Relaxed structures from a DFT study of an In vacancy near the interface of Al2O3 on In-terminated InP(001)

They can include metastable forms and reference structures, such as a clean host or a free molecule. Learned potentials proposed many of the starting structures, and made any amorphous part.

A periodic cell (Al58H2In55O98P48, charge -3), relaxed in r2SCAN:
261
Lattice="11.8136 0 0 0 11.8136 0 0.3338 0.4991 31.6408" pbc="T T T"
In 0.348 0.105 0.031
O 7.497 10.598 0.02
In 6.461 5.546 0.063
In 9.008 2.995 0.233
In 2.7 3.14 0.194
In 11.597 6.148 0.183
In 5.919 0.087 0.306
In 8.793 9.105 0.619
In 2.875 9.137 1
P 4.447 4.642 1.508
P 7.353 1.707 1.665
P 10.285 4.604 1.736
P 7.275 7.399 1.725
P 10.474 10.675 1.712
P 1.436 1.634 1.807
P 1.366 7.388 1.819
P 4.503 10.672 2.023
In 8.899 0.222 3.147
In 5.845 3.208 3.124
In 11.784 3.139 3.208
In 3.054 6.034 3.182
In 8.81 6.066 3.239
In 11.751 9.079 3.206
In 5.941 8.964 3.276
In 2.892 0.292 3.379
P 1.515 4.598 4.65
P 7.443 10.524 4.64
P 4.468 1.744 4.718
P 10.293 1.706 4.702
P 7.326 4.603 4.697
P 4.394 7.567 4.722
P 10.315 7.562 4.674
P 1.445 10.509 4.728
In 5.942 0.189 6.129
In 11.845 6.102 6.123
In 11.781 0.217 6.17
In 2.96 3.172 6.203
In 8.83 3.163 6.189
In 5.902 6.11 6.193
In 2.938 9.069 6.205
In 8.877 9.063 6.171
P 1.466 1.688 7.635
P 7.373 1.67 7.641
P 10.345 4.653 7.607
P 1.46 7.582 7.637
P 7.379 7.611 7.636
P 4.445 10.559 7.619
P 10.324 10.551 7.644
P 4.425 4.648 7.662
In 2.966 0.225 9.12
In 8.85 0.211 9.141
In 5.921 3.174 9.132
In 11.808 3.182 9.126
In 2.945 6.125 9.131
In 8.882 6.139 9.108
In 5.906 9.092 9.139
In 11.804 9.075 9.12
P 4.434 1.713 10.578
P 10.325 1.706 10.576
P 1.446 4.689 10.591
P 7.411 4.666 10.566
P 4.445 7.577 10.575
P 10.334 7.613 10.592
P 1.477 10.552 10.555
P 7.377 10.563 10.609
In 2.968 3.226 12.047
In 2.935 9.042 12.032
In 11.799 0.207 12.055
In 5.93 0.277 12.106
In 8.882 3.209 12.092
In 5.956 6.14 12.096
In 11.8 6.164 12.13
In 8.847 9.069 12.103
P 1.419 1.783 13.424
P 4.419 10.519 13.412
P 7.384 1.804 13.549
P 4.444 4.689 13.521
P 10.31 10.571 13.528
P 10.332 4.688 13.588
P 7.414 7.59 13.599
P 1.455 7.659 13.585
In 2.941 0.289 14.779
In 8.838 0.265 15.03
In 2.947 6.126 15.033
In 6.012 9.263 15.001
In 5.815 3.203 15.128
In 11.908 3.279 15.071
In 11.694 9.071 15.093
In 8.858 6.093 15.17
P 4.793 1.159 16.187
P 1.376 10.764 16.32
P 10.368 1.785 16.434
P 4.505 7.681 16.41
P 1.817 4.447 16.514
P 7.261 10.838 16.504
P 7.341 4.63 16.669
P 10.42 7.478 16.706
In 2.821 9.115 17.56
In 8.739 9.189 17.617
In 0.189 0.582 17.969
In 3.437 1.897 18.044
In 0.525 5.988 18.009
In 6.203 6.54 17.959
In 9.037 3.179 18.152
O 1.372 7.83 18.433
O 7.163 8.206 18.643
O 1.456 2.112 18.715
H 10.037 4.522 18.721
O 4.499 3.262 19.181
O 8.505 1.619 19.282
O 2.44 10.074 19.378
O 8.536 10.233 19.52
O 3.515 6.054 19.689
O 3.873 0.739 19.83
O 0.757 4.843 19.837
Al 1.107 8.744 19.914
O 11.417 11.92 19.879
Al 4.653 4.793 19.968
O 6.137 5.807 19.978
Al 6.952 9.387 19.987
Al 1.182 3.149 20.106
O 11.292 9.459 20.14
O 5.344 10.03 20.118
Al 3.796 10.82 20.307
Al 10.022 10.76 20.377
Al 4.44 2.224 20.755
O 11.459 2.69 20.909
O 11.873 7.269 20.892
Al 8.122 1.49 20.953
O 6.341 2.15 21.076
Al 3.187 6.881 21.149
O 2.571 3.027 21.214
O 2.322 8.37 21.217
Al 11.484 0.998 21.444
Al 0.51 5.692 21.354
O 7.195 8.259 21.439
Al 6.243 6.733 21.53
O 9.755 0.495 21.56
O 4.804 4.005 21.581
Al 10.91 8.548 21.701
O 8.583 3.157 21.751
O 9.54 9.809 21.886
Al 10.305 3.373 22.145
Al 6.728 3.677 22.088
O 2.179 5.718 22.129
O 3.075 10.73 22.056
O 7.441 11.968 22.098
O 4.604 6.964 22.202
O 4.343 1.223 22.328
O 10.974 5.023 22.337
O 1.15 0.923 22.487
O 6.971 5.445 22.535
Al 3.075 4.127 22.575
Al 6.045 1.06 22.714
O 9.816 7.509 22.738
Al 2.14 9.334 22.716
Al 8.379 8.657 22.784
O 0.315 9.293 22.797
Al 2.847 0.471 22.882
Al 9.005 11.476 23.113
O 10.987 2.396 23.436
O 6.482 2.692 23.537
Al 10.29 6.077 23.629
O 1.597 3.774 23.752
O 4.146 4.806 23.848
Al 0.958 2.098 23.92
Al 3.801 6.607 23.937
O 2.869 8.146 23.87
O 10.715 11.605 23.913
O 8.408 9.997 24.038
O 7.533 7.679 24.105
O 8.713 1.173 24.176
Al 7.391 5.945 24.196
Al 11.789 10.309 24.23
O 2.734 1.34 24.442
O 9.018 5.149 24.419
O 6.107 0.428 24.506
O 1.774 10.356 24.456
O 11.734 6.389 24.621
Al 7.23 1.778 24.81
Al 10.313 1.374 24.95
Al 1.171 5.096 24.892
O 5.182 6.793 25.021
O 12.08 1.514 25.448
Al 5.029 4.782 25.393
O 6.812 4.796 25.406
O 2.613 5.916 25.441
Al 8.118 8.897 25.409
Al 2.396 8.976 25.361
O 10.968 9.451 25.539
O 6.29 9.544 25.701
O 9.387 7.505 25.834
Al 8.527 4.05 25.893
Al 11.376 7.721 25.945
Al 3.619 1.523 25.971
O 10.144 3.231 25.978
Al 5.981 11.256 25.953
O 4.538 3.11 26.095
Al 5.367 8.129 26.161
O 7.689 2.478 26.325
O 1.006 4.286 26.482
O 1.258 8.26 26.477
O 3.722 8.775 26.488
O 9.69 12.186 26.512
O 4.494 11.916 26.64
Al 10.239 10.446 26.947
Al 0.714 0.969 27.013
O 8.58 9.62 27.031
Al 2.621 5.091 27.145
O 4.522 5.398 27.123
Al 11.369 3.51 27.2
O 11.124 6.469 27.224
O 12.063 11.151 27.245
O 2.35 1.51 27.261
Al 9.368 6.531 27.282
O 6.838 12.014 27.348
O 6.57 7.49 27.39
Al 8.367 1.162 27.541
O 8.668 4.947 27.462
Al 2.602 8.086 27.846
Al 4.812 3.694 27.861
O 11.49 1.948 28.084
O 1.986 6.399 28.179
Al 5.306 0.454 28.424
O 3.066 3.822 28.391
Al 5.578 6.315 28.378
Al 7.806 8.686 28.389
O 10.876 9.334 28.445
O 4.843 2.129 28.572
Al 0.327 6.043 28.557
O 4.209 7.629 28.648
O 6.218 4.576 28.661
O 8.754 2.548 28.776
O 11.63 4.37 28.807
O 8.945 7.32 28.756
Al 0.39 10.383 28.801
Al 3.026 1.965 28.886
Al 7.947 4.122 28.912
O 1.988 9.535 28.908
O 6.433 9.669 29.046
O 9.019 11.949 29.02
O 3.639 11.964 29.24
Al 10.384 1.246 29.363
Al 10.175 8.268 29.733
Al 5.256 8.554 29.726
O 11.598 7.036 29.822
O 8.707 9.407 29.927
Al 7.738 10.956 29.868
O 11.634 11.723 29.871
O 6.327 12.137 29.909
O 6.119 7.022 30.038
Al 3.023 10.545 29.965
O 1.736 2.146 30.133
Al 0.496 3.415 30.144
O 8.136 4.701 30.628
O 4.196 9.46 30.746
O 10.857 2.421 30.751
H 4.314 2.764 30.985
O 1.236 4.655 31.183
O 2.077 10.891 31.399
O 10.482 8.261 31.514

A periodic cell (Al58H2In55O98P48, charge -3), relaxed in r2SCAN:
261
Lattice="11.8136 0 0 0 11.8136 0 0.3338 0.4991 31.6408" pbc="T T T"
In 0.446 0.171 -0.002
O 7.904 10.846 0.07
In 9.018 3.136 0.194
In 11.462 6.289 0.207
In 6.091 0.048 0.406
In 2.735 3.449 0.381
In 2.91 9.098 1.003
In 8.861 9.206 0.974
P 7.366 1.843 1.692
P 4.357 4.989 1.657
P 1.443 1.741 1.814
P 10.247 4.702 1.798
P 7.132 7.616 1.832
P 1.275 7.478 1.889
P 10.576 10.826 1.86
P 4.505 10.7 2.027
In 5.774 3.405 3.051
In 8.874 0.341 3.207
In 11.769 3.228 3.243
In 8.695 6.199 3.222
In 2.874 6.074 3.341
In 11.775 9.174 3.331
In 2.907 0.379 3.362
In 5.951 9.117 3.454
P 4.467 1.852 4.729
P 7.291 4.682 4.736
P 10.266 7.633 4.741
P 10.282 1.8 4.783
P 1.388 4.651 4.845
P 4.323 7.661 4.816
P 1.492 10.609 4.816
P 7.416 10.707 4.813
In 5.882 0.343 6.234
In 11.765 0.278 6.21
In 2.939 3.208 6.246
In 8.787 3.254 6.23
In 5.851 6.178 6.212
In 11.735 6.18 6.243
In 8.838 9.137 6.221
In 2.922 9.138 6.314
P 1.458 1.718 7.722
P 4.412 4.686 7.731
P 10.276 4.7 7.75
P 7.349 7.654 7.704
P 4.415 10.642 7.745
P 10.321 10.589 7.718
P 7.354 1.776 7.767
P 1.418 7.639 7.752
In 2.889 0.236 9.229
In 8.832 0.244 9.172
In 11.785 3.194 9.171
In 5.893 3.258 9.235
In 2.923 6.145 9.173
In 8.826 6.204 9.202
In 5.88 9.127 9.181
In 11.748 9.1 9.218
P 4.408 1.728 10.663
P 10.341 1.677 10.658
P 1.426 4.698 10.658
P 7.387 4.74 10.717
P 4.432 7.593 10.65
P 10.296 7.634 10.748
P 1.391 10.562 10.719
P 7.391 10.558 10.672
In 5.918 0.253 12.097
In 2.911 3.208 12.085
In 8.933 3.237 12.084
In 2.851 8.975 12.077
In 11.788 6.13 12.207
In 5.966 6.25 12.218
In 8.808 9.098 12.235
In 11.671 11.961 12.241
P 4.423 10.448 13.405
P 1.404 1.727 13.525
P 7.453 1.759 13.508
P 4.439 4.676 13.527
P 10.363 4.606 13.687
P 1.415 7.617 13.709
P 7.431 7.654 13.84
P 10.177 10.527 13.842
In 2.888 11.92 14.733
In 5.98 3.249 14.938
In 2.978 6.083 15.04
In 8.717 0.378 15.249
In 11.809 3.08 15.184
In 5.812 9.213 15.154
In 8.999 6.078 15.292
In 11.58 8.875 15.326
P 4.789 1.237 16.045
P 1.381 10.647 16.341
P 1.82 4.338 16.499
P 4.512 7.521 16.522
P 6.365 11.513 16.496
P 7.393 4.524 16.637
P 10.412 1.58 16.756
P 10.368 7.355 16.982
In 2.872 9.044 17.563
In 3.283 2.505 17.688
In 6.423 6.472 17.942
In 0.487 5.921 18.011
In 8.91 3.065 18.189
In 0.433 12.062 18.258
O 1.442 7.747 18.38
O 7.192 8.217 18.43
O 1.565 1.945 18.779
In 6.468 11.864 19.026
O 4.545 3.223 19.13
H 9.658 4.242 19.22
O 7.961 1.522 19.271
O 2.497 10.127 19.319
O 8.251 10.54 19.54
O 3.496 5.963 19.629
O 4.377 0.61 19.734
O 0.696 4.674 19.799
Al 1.04 8.609 19.843
Al 7.101 9.189 19.833
Al 4.679 4.763 19.93
O 5.514 10.078 19.935
O 6.169 5.739 19.951
O 11.228 9.354 19.951
O 11.434 11.8 20.113
Al 1.134 2.971 20.157
Al 9.924 10.727 20.274
Al 3.868 10.765 20.279
Al 4.408 2.185 20.73
O 11.885 7.176 20.762
O 11.436 2.517 20.951
Al 8.049 1.504 21.063
O 6.278 2.157 21.127
Al 3.166 6.786 21.092
O 2.348 8.308 21.074
O 2.608 2.944 21.155
Al 0.487 5.595 21.29
O 7.203 8.166 21.339
O 9.55 0.534 21.428
O 4.774 3.99 21.548
Al 6.229 6.671 21.497
Al 10.884 8.474 21.55
O 8.557 3.141 21.739
O 9.489 9.691 21.675
Al 11.361 0.841 21.816
O 3.165 10.644 21.982
Al 10.306 3.324 22.097
Al 6.672 3.678 22.125
O 2.149 5.631 22.052
O 4.583 6.897 22.131
O 7.302 11.954 22.12
O 4.267 1.169 22.32
O 10.959 4.971 22.302
O 1.248 0.903 22.525
Al 3.075 4.071 22.541
O 6.918 5.422 22.547
O 9.834 7.459 22.627
O 0.344 9.167 22.643
Al 2.169 9.241 22.588
Al 8.401 8.603 22.686
Al 5.943 1.047 22.794
Al 8.953 11.476 23.011
Al 2.853 12.118 22.985
O 10.838 11.514 23.314
O 11 2.303 23.379
O 6.47 2.656 23.559
Al 10.269 6.063 23.594
O 1.62 3.727 23.725
O 4.155 4.731 23.836
O 2.877 8.086 23.77
Al 1.062 2.038 23.939
Al 3.827 6.549 23.949
O 8.488 9.98 23.907
O 7.575 7.694 24.016
Al 11.806 10.267 24.019
O 8.78 1.124 24.117
Al 7.258 5.994 24.219
O 1.819 10.341 24.25
O 8.962 5.177 24.352
O 6.11 0.403 24.549
O 2.797 1.244 24.514
O 11.738 6.358 24.561
Al 7.279 1.717 24.793
Al 1.195 5.088 24.858
O 5.291 6.792 24.893
Al 10.302 1.564 25.009
Al 2.418 8.966 25.244
Al 8.152 8.919 25.313
O 0.271 1.375 25.368
Al 5.048 4.585 25.372
O 6.809 4.732 25.366
O 2.638 5.924 25.384
O 11.009 9.532 25.407
O 6.333 9.525 25.586
O 9.457 7.549 25.718
Al 8.556 4.08 25.789
O 10.232 3.263 25.868
Al 11.388 7.75 25.862
Al 3.687 1.403 26.047
Al 6.034 11.204 26.012
O 4.635 2.959 26.095
Al 5.399 8.12 26.094
O 7.812 2.475 26.233
O 1.05 4.256 26.424
O 1.264 8.29 26.361
O 3.736 8.749 26.36
O 9.738 12.199 26.393
O 4.534 11.791 26.704
O 8.588 9.67 26.907
Al 10.27 10.47 26.9
Al 0.749 0.951 26.983
O 4.556 5.3 27.03
Al 11.4 3.572 27.197
Al 2.646 5.069 27.154
O 11.137 6.538 27.191
Al 9.371 6.613 27.212
O 6.622 7.408 27.215
O 12.071 11.143 27.226
O 2.389 1.441 27.285
O 8.771 4.978 27.312
O 6.91 12.048 27.335
Al 8.454 1.151 27.481
Al 2.609 8.073 27.754
Al 4.881 3.606 27.867
O 11.53 1.98 27.984
O 1.939 6.406 28.11
O 3.126 3.774 28.346
Al 5.659 6.264 28.278
Al 7.658 8.786 28.265
O 10.813 9.41 28.439
O 6.333 4.511 28.539
O 4.19 7.514 28.496
Al 5.375 12.122 28.51
O 4.899 2.034 28.599
O 8.893 2.525 28.609
Al 12.097 6.123 28.584
O 8.879 7.429 28.633
O 6.087 9.626 28.628
Al 8.102 4.103 28.75
O 11.701 4.409 28.781
O 1.985 9.516 28.845
Al 0.385 10.397 28.802
Al 3.069 1.926 28.93
O 9.191 11.98 28.931
Al 10.483 1.347 29.331
O 3.687 11.918 29.312
Al 5.187 8.479 29.597
Al 10.007 8.369 29.699
O 11.489 7.117 29.827
O 8.453 9.468 29.774
O 11.703 11.776 29.85
O 6.161 7.019 29.888
Al 3.021 10.479 29.962
Al 8.036 11.142 29.97
O 6.455 12.005 29.977
O 1.738 2.159 30.108
Al 0.559 3.49 30.179
O 8.604 4.732 30.279
O 10.909 2.486 30.727
O 4.151 9.329 30.709
H 4.203 3.114 30.959
O 1.223 4.765 31.202
O 2.075 10.847 31.392
O 10.319 8.42 31.466
In 7.069 5.977 31.559

A periodic cell (Al58H2In55O98P48, charge -3), relaxed in r2SCAN:
261
Lattice="11.8136 0 0 0 11.8136 0 0.3338 0.4991 31.6408" pbc="T T T"
In 0.438 0.155 0.007
O 7.925 10.865 0.054
In 9.033 3.137 0.203
In 11.452 6.322 0.223
In 6.108 0.061 0.397
In 2.735 3.48 0.386
In 2.926 9.125 1.027
In 8.882 9.238 0.989
P 4.337 5.051 1.639
P 7.348 1.881 1.686
P 1.424 1.782 1.803
P 10.231 4.742 1.799
P 7.12 7.684 1.826
P 1.261 7.529 1.898
P 10.571 10.879 1.865
P 4.498 10.765 2.026
In 5.756 3.474 3.043
In 8.871 0.409 3.212
In 11.772 3.289 3.243
In 8.68 6.269 3.222
In 2.875 6.138 3.343
In 11.776 9.241 3.345
In 2.899 0.457 3.366
In 5.954 9.191 3.455
P 4.436 1.955 4.73
P 7.26 4.772 4.728
P 10.236 7.728 4.739
P 10.264 1.888 4.777
P 1.369 4.74 4.836
P 4.307 7.752 4.804
P 1.469 10.704 4.819
P 7.406 10.792 4.806
In 5.873 0.447 6.212
In 11.747 0.384 6.222
In 8.768 3.357 6.217
In 5.831 6.28 6.218
In 11.723 6.286 6.23
In 8.826 9.244 6.24
In 2.916 3.326 6.266
In 2.913 9.242 6.303
P 1.415 1.847 7.729
P 7.324 1.893 7.741
P 4.373 4.827 7.749
P 10.251 4.821 7.721
P 1.39 7.763 7.729
P 7.312 7.778 7.71
P 10.282 10.727 7.738
P 4.392 10.773 7.711
In 2.896 0.389 9.209
In 8.796 0.405 9.195
In 11.732 3.333 9.181
In 5.852 3.357 9.217
In 2.892 6.318 9.198
In 8.803 6.316 9.183
In 11.751 9.246 9.205
In 5.846 9.28 9.175
P 1.414 4.816 10.644
P 4.374 1.868 10.681
P 10.258 1.876 10.694
P 7.355 4.836 10.666
P 4.358 7.825 10.671
P 10.273 7.781 10.694
P 1.394 10.736 10.682
P 7.288 10.768 10.675
In 2.898 3.365 12.132
In 5.862 6.319 12.091
In 11.773 6.277 12.136
In 8.778 9.298 12.116
In 5.855 0.442 12.21
In 11.73 0.388 12.171
In 8.772 3.349 12.19
In 2.878 9.297 12.169
P 4.493 4.77 13.534
P 1.427 1.863 13.596
P 10.314 4.803 13.644
P 1.41 7.778 13.623
P 7.331 7.798 13.577
P 10.187 10.769 13.648
P 7.264 1.966 13.716
P 4.292 10.822 13.667
In 2.982 6.222 14.909
In 5.879 9.348 14.994
In 11.751 3.264 15.117
In 8.903 6.404 15.053
In 11.545 9.114 15.053
In 8.709 0.457 15.169
In 2.868 0.496 15.264
In 5.64 3.233 15.387
P 1.878 4.43 16.368
P 4.485 7.693 16.424
P 1.179 10.735 16.369
P 7.443 4.816 16.469
P 7.082 10.9 16.593
P 10.364 1.781 16.745
P 10.427 7.576 16.697
In 3.469 2.445 17.237
In 2.789 9.183 17.441
In 8.725 9.214 17.468
In 9.21 3.716 17.848
In 6.251 6.514 17.858
In 0.363 0.435 18.238
In 1.552 5.735 18.385
O 1.502 7.763 18.373
P 5.951 0.73 18.56
O 7.325 8.061 18.557
O 1.671 1.943 18.761
O 4.385 3.106 19.121
O 7.334 0.849 19.254
O 2.554 10.06 19.347
H 9.654 4.365 19.375
O 8.592 10.124 19.429
O 4.77 0.346 19.631
O 3.351 5.856 19.648
Al 1.18 8.653 19.842
O 0.795 4.535 19.928
Al 4.624 4.665 19.888
O 6.022 5.752 19.872
Al 7.113 9.14 19.939
O 11.335 9.237 20.009
O 5.453 9.617 20.077
O 11.524 11.694 20.133
Al 1.202 2.824 20.19
Al 3.991 10.483 20.321
Al 10.082 10.565 20.322
Al 4.401 2.205 20.775
O 11.992 7.055 20.819
O 11.449 2.398 20.919
Al 7.902 1.239 20.978
O 6.259 2.125 21.1
O 2.415 8.26 21.107
Al 3.164 6.719 21.174
O 9.493 0.385 21.314
O 2.624 2.816 21.258
Al 0.497 5.477 21.38
O 7.294 8.034 21.37
O 4.747 3.953 21.519
Al 6.238 6.595 21.469
O 8.545 2.946 21.608
Al 10.973 8.33 21.583
O 9.576 9.576 21.734
Al 11.363 0.739 21.791
Al 10.284 3.184 22.037
O 3.21 10.554 22.002
Al 6.76 3.562 22.103
O 2.178 5.558 22.132
O 4.606 6.794 22.142
O 7.257 11.809 22.141
O 4.282 1.042 22.217
O 10.935 4.829 22.309
O 1.248 0.803 22.523
O 6.951 5.318 22.489
Al 3.075 3.989 22.598
O 9.887 7.332 22.644
Al 2.203 9.175 22.635
Al 8.467 8.478 22.71
O 0.39 9.066 22.686
Al 5.926 0.932 22.811
Al 8.956 11.356 22.985
Al 2.861 12.04 22.961
O 10.839 11.414 23.247
O 10.982 2.194 23.345
O 6.491 2.548 23.531
Al 10.279 5.931 23.608
O 1.6 3.646 23.745
O 2.902 8.009 23.8
Al 1.054 1.95 23.921
O 4.172 4.636 23.858
O 8.492 9.879 23.909
Al 3.815 6.453 23.983
O 7.593 7.585 24.025
Al 11.814 10.199 24.019
O 8.786 1.013 24.087
Al 7.264 5.888 24.19
O 8.953 5.063 24.334
O 1.837 10.275 24.266
O 2.839 1.192 24.474
O 11.737 6.254 24.573
O 6.089 12.137 24.553
Al 7.294 1.614 24.778
Al 1.189 4.999 24.889
O 5.288 6.701 24.905
Al 10.293 1.491 25.003
O 0.267 1.273 25.341
Al 8.141 8.832 25.318
Al 2.421 8.896 25.27
Al 5.052 4.528 25.405
O 6.81 4.647 25.354
O 2.638 5.835 25.395
O 11.008 9.47 25.403
O 6.32 9.444 25.57
O 9.461 7.474 25.725
Al 8.556 4.001 25.793
O 10.242 3.193 25.855
Al 11.38 7.679 25.87
Al 3.693 1.343 26.041
Al 6.024 11.119 26.023
O 4.639 2.898 26.11
Al 5.393 8.041 26.097
O 7.827 2.39 26.205
O 1.049 4.177 26.448
O 1.257 8.216 26.368
O 3.733 8.665 26.387
O 9.731 12.131 26.38
O 4.524 11.722 26.698
O 8.572 9.603 26.9
Al 10.259 10.404 26.899
Al 0.74 0.888 26.975
O 4.551 5.242 27.054
Al 11.386 3.513 27.21
Al 2.638 5.001 27.18
O 11.133 6.473 27.206
Al 9.367 6.552 27.229
O 6.607 7.344 27.225
O 12.068 11.08 27.226
O 2.381 1.387 27.262
O 8.766 4.913 27.307
O 6.905 11.985 27.325
Al 8.451 1.087 27.478
Al 2.598 8.005 27.786
Al 4.878 3.545 27.89
O 11.516 1.913 27.971
O 1.922 6.339 28.125
Al 5.649 6.214 28.31
Al 7.63 8.732 28.268
O 3.122 3.706 28.355
O 10.794 9.365 28.435
O 4.169 7.446 28.541
Al 5.363 12.05 28.51
O 4.892 1.966 28.603
O 8.876 2.471 28.596
O 6.328 4.458 28.555
Al 12.08 6.065 28.614
O 8.864 7.383 28.635
O 6.048 9.581 28.597
Al 8.099 4.052 28.761
O 11.682 4.35 28.788
Al 0.368 10.347 28.811
Al 3.056 1.86 28.923
O 1.965 9.453 28.861
O 9.192 11.927 28.918
Al 10.485 1.291 29.338
O 3.665 11.858 29.292
Al 5.172 8.443 29.61
Al 9.983 8.339 29.702
O 11.456 7.077 29.836
O 8.418 9.429 29.767
O 6.177 7.002 29.89
O 11.694 11.728 29.854
Al 3.001 10.433 29.971
Al 8.033 11.109 29.968
O 6.444 11.949 29.972
O 1.727 2.108 30.099
Al 0.56 3.449 30.191
O 8.624 4.696 30.268
O 10.906 2.444 30.727
O 4.144 9.302 30.722
H 4.197 3.136 30.963
O 1.218 4.75 31.177
O 2.068 10.834 31.396
O 10.328 8.455 31.457
In 7.1 5.994 31.587
